Calculated properties

Crystal & Case & Method & Remark & Thermochemical reaction threshold ΔE(0 K) [eV] \\
\hline
the gas-phase dissociative electron attachment e⁻ + GaH3 → GaH2 + H⁻ & - & PBE0-D3(BJ)//ωB97X-D3(BJ) & not checked against measurements & 2.69 \\
the gas-phase ion-pair formation e⁻ + FeOBr → FeBr⁺ + O⁻ + e⁻ & - & ωB97M-V//ωB97X-D3(BJ) & not checked against measurements; unsure, as CCSD(T) disagrees & 10.70 \\
SiF$_{3}$SiF$_{2}$ + F⁻ channel of DEA to gaseous Si$_{2}$F$_{6}$ & parent molecule: hexafluorodisilane & B2GP-PLYP-D3(BJ)//ωB97X-D3(BJ) & not checked against measurements & 3.42 \\
gas-phase dissociative ionization e⁻ + YEtCl2 → YCl2 + C2H5⁺ + 2 e⁻ & - & B2GP-PLYP-D3(BJ)//ωB97X-D3(BJ) & not checked against measurements & 10.80 \\
the gas-phase dissociative electron attachment e⁻ + SeI → Se + I⁻ & - & B2GP-PLYP-D3(BJ)//ωB97X-D3(BJ) & not checked against measurements & -0.98 \\
the gas-phase dissociative electron attachment e⁻ + InCl2(NMe3) → InCl(NMe3)⁻ + Cl & - & PBE0-D3(BJ)//ωB97X-D3(BJ) & not checked against measurements & 2.21 \\
the gas-phase dissociative electron attachment e⁻ + AlHBr2 → AlHBr + Br⁻ & - & CCSD(T)//ωB97X-D3(BJ) & not checked against measurements & 1.05 \\
electron-impact ion-pair formation of W⁺ and S⁻ from gas-phase WS & - & ωB97M-V//ωB97X-D3(BJ) & not checked against measurements; a ground state's spin is unsure & 10.54 \\
gas-phase dissociative ionization e⁻ + ZnCl(iPr-amd) → ZnCl + iPr-amd⁺ (rearranged) + 2 e⁻ & iPr-amd: N,N'-diisopropylacetamidinato & PBE0-D3(BJ)//ωB97X-D3(BJ) & not checked against measurements & 9.26 \\
the gas-phase dissociative electron attachment e⁻ + AlCl2(NSi2H6) → AlCl2⁻ + NSi2H6 & - & PBE0-D3(BJ)//ωB97X-D3(BJ) & not checked against measurements & 2.35 \\
gas-phase dissociative ionization e⁻ + InMe2(NMe3) → InMe(NMe3)⁺ + CH3 + 2 e⁻ & - & B2GP-PLYP-D3(BJ)//ωB97X-D3(BJ) & not checked against measurements & 7.54 \\
e + Ir(C$_{2}$H$_{4}$)(CO) → C$_{2}$H$_{4}$ + Ir(CO)+ + 2e (dissociative ionization, gas phase) & - & PBE0-D3(BJ)//ωB97X-D3(BJ) & not checked against measurements & 10.32 \\
ScO + Br⁻ channel of DEA to gaseous ScOBr & - & CCSD(T)//ωB97X-D3(BJ) & not checked against measurements; some of this molecule's thresholds have a large triples correction & 0.88 \\
F atom elimination from BF$_{2}$Cl upon gas-phase electron capture to leave the BFCl⁻ anion & - & r²SCAN-D4//ωB97X-D3(BJ) & not checked against measurements & 5.93 \\
the gas-phase ion-pair formation e⁻ + MgH2 → MgH⁺ + H⁻ + e⁻ & - & r²SCAN-D4//ωB97X-D3(BJ) & not checked against measurements & 9.26 \\
the gas-phase dissociative electron attachment e⁻ + AlCpH2 → AlH2 + Cp⁻ & - & ωB97M-V//ωB97X-D3(BJ) & not checked against measurements & 1.72 \\
e + RuHF2 → H + RuF2+ + 2e (dissociative ionization, gas phase) & - & r²SCAN-D4//ωB97X-D3(BJ) & not checked against measurements & 12.69 \\
the gas-phase dissociative electron attachment e⁻ + Ir(Me-amd)(CO) → Ir(CO) + Me-amd⁻ & Me-amd: N,N'-dimethylacetamidinato & ωB97M-V//ωB97X-D3(BJ) & not checked against measurements & 1.76 \\
gas-phase ion-pair formation e⁻ + BaMe → Ba⁺ + CH3⁻ + e⁻ & - & PBE0-D3(BJ)//ωB97X-D3(BJ) & not checked against measurements & 7.12 \\
the gas-phase dissociative ionization e⁻ + InMe(hfac) → In(hfac) + CH3⁺ + 2 e⁻ & hfac: hexafluoroacetylacetonato & ωB97M-V//ωB97X-D3(BJ) & not checked against measurements & 10.42 \\
gas-phase dissociative ionization e⁻ + TiH(NHMe)3 → TiH(NHMe)2⁺ + NHMe + 2 e⁻ & - & r²SCAN-D4//ωB97X-D3(BJ) & not checked against measurements & 9.92 \\
OH⁻ formation from RhF(OH) by gas-phase DEA with loss of neutral RhF & - & B2GP-PLYP-D3(BJ)//ωB97X-D3(BJ) & not checked against measurements & 1.66 \\
gas-phase dissociative ionization e⁻ + BMe2(SMe) → BMe(SMe)⁺ + CH3 + 2 e⁻ & - & PBE0-D3(BJ)//ωB97X-D3(BJ) & not checked against measurements & 10.64 \\
gas-phase electron-impact dissociative ionization SeO$_{3}$ + e⁻ → O⁺ + SeO$_{2}$ + 2e⁻ & - & ωB97M-V//ωB97X-D3(BJ) & not checked against measurements & 15.72 \\
reaction GeF$_{3}$(NH$_{2}$)(g) + e⁻ → GeF$_{2}$(NH$_{2}$)⁺(g) + F(g) + 2e⁻ & - & ωB97M-V//ωB97X-D3(BJ) & not checked against measurements & 13.80 \\
the gas-phase dissociative electron attachment e⁻ + SiF3(NH3) → SiF2(NH3)⁻ (as loosely held pieces) + F & - & PBE0-D3(BJ)//ωB97X-D3(BJ) & not checked against measurements & 4.29 \\
gas-phase dissociative ionization e⁻ + VMe3 → VMe2⁺ (rearranged) + CH3 + 2 e⁻ & - & r²SCAN-D4//ωB97X-D3(BJ) & not checked against measurements & 8.93 \\
gas-phase dissociative ionization e⁻ + Ru(allyl)(CO)3 → Ru(allyl)(CO)2 + CO⁺ + 2 e⁻ & - & PBE0-D3(BJ)//ωB97X-D3(BJ) & not checked against measurements & 15.20 \\
reaction YHCl$_{2}$(g) + e⁻ → YHCl⁺(g) + Cl⁻(g) + e⁻ & - & CCSD(T)//ωB97X-D3(BJ) & not checked against measurements & 8.27 \\
the gas-phase ion-pair formation e⁻ + TiCl4(OH2) → TiCl4⁻ + H2O⁺ + e⁻ & - & PBE0-D3(BJ)//ωB97X-D3(BJ) & not checked against measurements & 9.87 \\
the gas-phase dissociative electron attachment e⁻ + YOBr → YO + Br⁻ & - & B2GP-PLYP-D3(BJ)//ωB97X-D3(BJ) & not checked against measurements & 0.89 \\
gas-phase electron-impact dissociative ionization HOI + e⁻ → I⁺ + OH + 2e⁻ & - & PBE0-D3(BJ)//ωB97X-D3(BJ) & not checked against measurements & 12.31 \\